Calculated properties

(0001) Ga<sub>4</sub>BaO<sub>7</sub> surface (space group P6<sub>3</sub>/m), Ga termination above 3 O, from the bulk band edges; r2SCAN; E<sub>vac</sub> − E<sub>VBM</sub> 7.1 eV
Y2SnTe4 (space group C2/m), (40-1) surface, ending in half a plane of Sn over Te, from the bulk band edges; HSE06; electron affinity (EA) 3.9 eV